DFT results

- pristine Ru(0001), reaction HfCp(NMe2)3 → C11H22HfN3* + H* (by C-H scission; HfCp(NMe2)3 = (cyclopentadienyl)tris(dimethylamido)hafnium) at a full inhibitor layer of pivalic acid (bound by tBuCOOH → C5H9O2* + ½ H2; 3.8 per nm²), less one molecule per cell,, 1.57 nm² cell: rev-vdW-DF2//r2SCAN+rVV10 (remark: not checked against measurements; an unconfirmed saddle; the inhibitors move aside, over an unknown barrier) transition-state energy (relative to the separated reactants) 0.62 eV, activation barrier (from the adsorbed state) 1.24 eV, shift of the transition-state energy by the inhibitor (inhibited less uninhibited surface, each at its best site) 2.95 eV
- cyclo-CCH(O)CHCHCHCH adsorption structure on Rh(211): RPBE//rev-vdW-DF2 (remark: the same calculation in rev-vdW-DF2 missed its lab check) formation energy (against H2O(g), CH4(g) and H2(g)) 8.64 eV
- fluorinated rutile SnO₂(110) (9.3 F/nm²), reaction Sn(HCOO)* + 3 F* → Sn vacancy + SnF3(HCOO)(g) at a top Sn atom (originally bonded to 5 O and 1 F), 1.29 nm² cell: HSE06-D3(BJ)//r2SCAN+rVV10 (remark: not checked against measurements; a state may be metastable; sensitive to the slab's thickness) desorption energy of the etch product 5.40 eV
- t-phase Hf₀.₅Zr₀.₅O₂ (space group P42/nmc) with 6.25 cation% Ge, clamped to the polar phase's (001) plane at -2% biaxial strain, in its own lowest orientation, one quasi-random Hf15Zr15Ge2O64 cell: LDA (remark: not checked against measurements) shortest edge of the pseudocubic cell 4.877 Å, middle edge of the pseudocubic cell 5.058 Å, longest edge of the pseudocubic cell 5.110 Å
- gas-phase dissociative ionization e⁻ + Rh(thd) → Rh⁺ + thd + 2 e⁻, thd: 2,2,6,6-tetramethyl-3,5-heptanedionato: r2SCAN-D4//ωB97X-D3(BJ) (remark: not checked against measurements; a ground state's spin is unsure; an atom's spin-orbit lowering may be too small) thermochemical threshold energy at 0 K 11.18 eV
- polar orthorhombic (Pca21) Hf0.5Zr0.5O2 with La on 12.5% of the cation sites and compensating vacancies on 3.12% of the O sites, (111) film at +2% biaxial strain, one quasi-random Hf14Zr14La4O62 cell: r2SCAN+rVV10 (remark: not checked against measurements; the polar phase is strongly distorted) mean optical permittivity 4.79
- a single Mo adatom on Ta(110) with Ru in a quarter of its top layer: r2SCAN+rVV10 (remark: not checked against measurements; a lower route may have been missed; a lower site may have been missed; the added element's arrangement is assumed) hopping diffusion barrier in the easiest direction 1.337 eV, barrier for exchange with a surface atom 1.182 eV
- wurtzite GaN with 16.7% Mg and 16.7% Ti on the cation sublattice, stress-free, one quasi-random Ga32Mg8Ti8N48 cell, single domain: GGA-PBEsol (remark: not checked against measurements) piezoelectric constant e33 1.14 C/m², piezoelectric constant e31 -0.44 C/m², piezoelectric constant e15 -0.24 C/m², piezoelectric constant e31,f of a clamped film -0.89 C/m²
- gas-phase dissociative electron attachment e⁻ + CH2CHO → CH2=C=O + H⁻, parent molecule: vinoxy radical: B2GP-PLYP-D3(BJ)//ωB97X-D3(BJ) (remark: not checked against measurements) thermochemical threshold energy at 0 K 0.91 eV
- fluorosilicate glass (SiOF) with 7% F (modelled as Si36F8O68), one Ar atom, at one cell's bottleneck, in a ring of 7 Si and 7 O atoms, centred 2.01 Å from the nearest atom of the undisturbed glass, closest contact Ar to O 2.72 Å: r2SCAN+rVV10 (remark: not checked against measurements; the glass is a bond-switching model) barrier to permeation (highest point of the easiest path through the glass, relative to the free gas) 0.80 eV, barrier to diffusion (highest point of the easiest path through the glass, relative to the lowest site) 1.08 eV, zero-point correction to the barrier to permeation 0.02 eV
- a single Au adatom at a B step (with a triangular microfacet) of Cu(111): r2SCAN+rVV10 energy at the step's foot relative to the terrace -0.701 eV
- insertion channel of the gas-phase SiF₂ + PtCl₂(CO)₂ reaction leading to Pt(SiClF₂)Cl(CO)₂: PW6B95-D3(BJ)//ωB97X-D3(BJ) (remark: the same calculation in ωB97M-V missed its lab check on transition metals' reaction enthalpies) reaction enthalpy at 298 K -260.6 kJ/mol
- α-quartz SiO2(0001) with 9.7 geminal silanols per nm², etch step (*O)2SiF(OH) + HCl(g) → (*O)2SiClF + H2O(g) (HCl replacing OH), 1.44 nm² cell: HSE06-D3(BJ)//r2SCAN+rVV10 with a CCSD(T) cluster correction (remark: not checked against measurements) adsorption energy before reaction (negative if bound) -0.24 eV, reaction energy (from the separated reactants to the separated products) 0.66 eV, reaction energy (from the separated reactants to the adsorbed products, before desorption) 0.19 eV, desorption energy of the gaseous product 0.47 eV
- first transition state in the aqueous cleavage of the Ge-N bond of Ge(OH)3-NHGe(OH)3 (a cluster model of the oxidised surface of a nitride of Ge) by OH⁻, 3 further explicit waters, etchant at 1 mol/L, associative path; at this point: Ge-O forms and H transfer: ωB97M-V/SMD//B3LYP-D4 Ge-N Wiberg bond order (bond to the leaving group) 0.79, intrinsic atomic orbital charge on the central Ge 1.67 e, intrinsic atomic orbital charge on the leaving N -1.11 e, Ge-O Wiberg bond order (forming bond) 0.39
- amorphous HfO₂ surface bearing 6.7 OH groups per nm², reaction O-[C3H9Si]* + HfCp2Cl2 → O-Hf(C5H5)2Cl* + [C3H9Si]Cl (HfCp2Cl2 = dichlorobis(cyclopentadienyl)hafnium) at a full inhibitor layer of (dimethylamino)trimethylsilane (bound by SiMe3(NMe2) + H* → SiC3H9* + C2H7N; 2.5 per nm²), 1.19 nm² cell: rev-vdW-DF2//r2SCAN+rVV10 (remark: not checked against measurements; a higher saddle may lie on the way; an unconfirmed saddle; one patch of a glass that a learned potential made) transition-state energy (relative to the separated reactants) 2.81 eV, activation barrier (from the adsorbed state) 3.47 eV
- bare amorphous Al₂O₃ surface, tetrakis(ethylmethylamido)hafnium adsorbed, 1.11 nm² cell, gas at 10 Pa: transition-state theory on optB88-vdW//r2SCAN+rVV10 (remark: not checked against measurements; crowded by its periodic images; includes a rearrangement of the surface; one patch of a glass that a learned potential made) log10 of the equilibrium fractional coverage by the intact molecule, ignoring reactions (250 °C) 0.0
- aqueous conversion of [In(C2H3O3)(H2O)4]²⁺ (octahedral, singlet, ligand bound by 1 alcohol OH and 1 carboxyl O, protonated at coordinated alcohol O) to [In(C2H3O3)(H2O)6]²⁺ (dodecahedral, singlet, ligand bound by 1 alcohol OH and 1 carboxyl O, protonated at coordinated alcohol O), balanced by liquid water; ligand, in any protonation state: glycolate: r2SCAN-D4/SMD//B3LYP-D4 with no outer waters (remark: not checked against measurements) standard Gibbs energy change at 25 °C 15.8 kJ/mol
- wurtzite Al0.75Sc0.25N with La on 16.7% of the cation sites, (0001) film at 0% biaxial strain, one quasi-random Al28Sc12La8N48 cell: r2SCAN+rVV10 effective coordination number of Al 3.9, mean bond length of Al 1.923 Å, effective coordination number of La 4.1, mean bond length of La 2.344 Å, effective coordination number of Sc 4.0, mean bond length of Sc 2.107 Å
- a-Si₃N₄ with 4.3 NH₂/nm² and 4.3 NH/nm², inhibitor layer of hexafluoroacetylacetone (enol) (bound by Hhfac + NH2* → C5HO2F6* + NH3), 1.16 nm² cell: optB88-vdW//r2SCAN+rVV10 (remark: r2SCAN+rVV10 missed its lab check on layers' densities and losses; one patch of a glass that a learned potential made; the slab has a lower form) reaction energy per added molecule (from 0 to 0.9 per nm²) -0.80 eV, reaction energy per added molecule (from 0.9 to 1.7 per nm²) -0.88 eV, reaction energy per added molecule (from 1.7 to 2.6 per nm²) -0.01 eV
- dissociation of adsorbed CH₃C(CH)CH₂ into adsorbed CH₂C(CH)CH₂ and H on the Al/Ir-terminated IrAl(110) surface: rev-vdW-DF2 (remark: not checked against measurements) reaction energy (each species adsorbed separately) 0.30 eV
- surface vacancy V_Si on Rh/Si-terminated RhSi(100) (B20 phase), ideal cut, lowest-energy termination: r2SCAN + transition-state theory with r2SCAN vibrations (remark: this method missed its lab check on pure metals' adatoms) log10 of the defect's own diffusion coefficient in cm²/s at 300 °C (along the slower of two perpendicular surface axes) -16.1, log10 of the surface mass-transport diffusivity δD in cm³/s at 100 °C (along the slower of two perpendicular surface axes, stoichiometric crystal) -40.9, log10 of the surface mass-transport diffusivity δD in cm³/s at 300 °C (along the slower of two perpendicular surface axes, stoichiometric crystal) -30.1, log10 of the surface mass-transport diffusivity δD in cm³/s at 400 °C (along the slower of two perpendicular surface axes, stoichiometric crystal) -27.1
- gas-phase reaction Ir(dmamp)3 → Ir(dmamp)2 + dmamp, dmamp: 1-dimethylamino-2-methyl-2-propoxo: a collision-limit estimate on r2SCAN-D4//PBE0-D3(BJ) (remark: not checked against measurements; the functionals disagree widely) log10 of an upper bound on the high-pressure rate constant in s⁻¹ (200 °C) 4.8, log10 of an upper bound on the high-pressure rate constant in s⁻¹ (300 °C) 7.9, log10 of an upper bound on the high-pressure rate constant in s⁻¹ (400 °C) 10.1
- C (Fd3̄m), B substitutional, neutral, 1 unpaired electron: HSE (remark: its small supercell probably lowers the symmetry; rough, as its electronic state depends on the k-points; the force constants are rough) on-site force constant of B (softest direction) 31.6 eV/Å², on-site force constant of B (intermediate direction) 39.1 eV/Å², on-site force constant of B (stiffest direction) 39.2 eV/Å²
- adsorbed CH3C5H4 layer on platinum (111), 1.29 nm² cell: rev-vdW-DF2 (remark: not checked against measurements) mean formation energy per adsorbate (0.8 per nm², against CH4(g) and H2(g)) 4.34 eV, mean formation energy per adsorbate (1.6 per nm², against CH4(g) and H2(g)) 4.49 eV, mean formation energy per adsorbate (2.3 per nm², against CH4(g) and H2(g)) 4.60 eV, mean formation energy per adsorbate (3.1 per nm², against CH4(g) and H2(g)) 4.99 eV